DFT results

We ran r²SCAN on substitutional Cl at the O site in a-InGaZnO with In:Ga:Zn = 4:1:1 (charge +1, as a chloride ion, with Cl bonded to Zn at 2.42 Å, In at 2.53 Å, In at 2.64 Å, In at 2.85 Å) (remark: a learned potential made the glass) and found that its highest harmonic wavenumber of the defect's atoms, with the host held is 280 cm-1 and its Bader charge of that Cl is -0.65 e. When interstitial O in amorphous Ga2O3 (charge -2, as an oxide ion, with O bonded to Ga at 1.93 Å, Ga at 1.96 Å, Ga at 2.02 Å, Ga at 2.11 Å) is calculated with r²SCAN (remark: a learned potential made the glass), the highest harmonic wavenumber of the defect's atoms, with the host held is 597 cm-1 and the Bader charge of that O is -1.33 e. We ran r²SCAN on oxygen interstitial (O_i) in amorphous In-Ga oxide with In:Ga = 1:1 (charge -2, as an oxide ion, with O bonded to Ga at 1.82 Å, Ga at 1.90 Å, In at 2.23 Å) (remark: a learned potential made the glass) and found that its highest harmonic wavenumber of the defect's atoms, with the host held is 667 cm-1 and its Bader charge of that O is -1.30 e. We ran r²SCAN on N on O's site in amorphous In-Ga-Zn oxide (In:Ga:Zn = 2:2:1) (charge -1, as a nitride ion, with N bonded to Ga at 1.92 Å, Zn at 2.01 Å, In at 2.05 Å, In at 2.13 Å) (remark: a learned potential made the glass) and found that its highest harmonic wavenumber of the defect's atoms, with the host held is 701 cm-1 and its Bader charge of that N is -1.54 e. When a single F-for-O substitution in amorphous-phase InGaZnO4 (charge +1, as a fluoride ion, with F bonded to In at 2.14 Å, In at 2.23 Å, Zn at 2.35 Å) is calculated with r²SCAN (remark: a learned potential made the glass), the highest harmonic wavenumber of the defect's atoms, with the host held is 357 cm-1 and the Bader charge of that F is -0.78 e. We ran r²SCAN on substitutional Cl at the O site in a-InGaZnO with In:Ga:Zn = 1:1:4 (charge -1, as a chloride ion, with two electrons trapped near it, with Cl bonded to Zn at 2.26 Å, Zn at 2.43 Å, In at 2.80 Å) (remark: a learned potential made the glass; in a larger cell the conduction band may take its electrons) and found that its highest harmonic wavenumber of the defect's atoms, with the host held is 248 cm-1 and its Bader charge of that Cl is -0.65 e. When amorphous indium gallium zinc oxide (In:Ga:Zn = 5:1:6 in atomic ratio) with interstitial chlorine (charge -1, as a chloride ion, with Cl bonded to Zn at 2.42 Å, Ga at 2.69 Å, Zn at 2.75 Å, In at 2.85 Å) is calculated with r²SCAN (remark: a learned potential made the glass), the highest harmonic wavenumber of the defect's atoms, with the host held is 214 cm-1 and the Bader charge of that Cl is -0.70 e. We ran r²SCAN on F on O's site in amorphous In-Ga-Zn oxide (In:Ga:Zn = 3:1:2) (charge -1, as a fluoride ion, with two electrons trapped near it, with F bonded to Ga at 1.98 Å, In at 2.23 Å) (remark: a learned potential made the glass; in a larger cell the conduction band may take its electrons) and found that its highest harmonic wavenumber of the defect's atoms, with the host held is 340 cm-1 and its Bader charge of that F is -0.81 e.